First-principles data

InGaAs2 in Cmmm by hybrid DFT (HSE06) => calculated band gap 0.79 eV; vs experiment: Ga0.5In0.5As (alloy): band gap 0.8 eV (polycrystal, 100 K, direct, n = 5e16 to 2.5e18 cm-3, photoconductivity)
MgTaRuIr in No. 216, (110) face, film 19.8 angstroms in thickness by DFT (PBEsol) => surface energy 2.66 J/m2
TaAu5 in No. 189, (10-10) face, film 12.8 angstroms in thickness by EAM (force field) => surface energy 0.97 J/m2
BaAl2Te4 in P4/nbm, (100) surface, 12.7 Å film by DFT (LDA) => ionization energy 5.65 eV
Fe3B in Pnma, (010) surface, 9.8 Å film by DFT (PBEsol) => calculated band gap 0.00 eV
ordered W0.5Mo0.5STe in No. 160, Cr dopant on a Mo site, 1/4 substitution by rVV10 (remark: doubtful) => net spin moment of the cell 0.222 μB, largest spin moment on one atom 0.800 μB
Zr2CoGe in Pmc21 by MS-B86bl (remark: doubtful: it includes the strain energy of another functional's geometry) => energy of formation -0.64 eV/atom
NbW3S4Se4 in P-6m2, neutral S vacancy (next to 3 W), 36-atom cell, from the pure elements by r2SCAN+rVV10 => defect formation energy 3.82 eV